DFT results

Crystal, Symmetry, Theory, Volume [Å³/atom]
B1 C1 La4 Pd2 Zn2, I4/mmm, PBEsol, 22.4